Within LDA, BiLi2Rb4Sb (Amm2) is found to have an energy of formation of -0.49 eV per atom.